DFT results

We ran HSE on Bi2FePdO6 (P21/c) and found that its calculated E_gap is 1.62 eV.